Simulation summary

Formula	Functional	Remark	Result
amorphous Si51B32Ge17 oxide	r2SCAN+rVV10	a learned potential made the glass; the cells have voids	average Z*(B) 2.17 e; average Z*(Ge) 3.17 e; average Z*(O) -1.57 e; average Z*(Si) 3.23 e
amorphous Si30Ge18Te36Se16	r2SCAN+rVV10	a learned potential made the glass	average Z*(Ge) 1.52 e; average Z*(Se) -1.61 e; average Z*(Si) 1.40 e; average Z*(Te) -1.20 e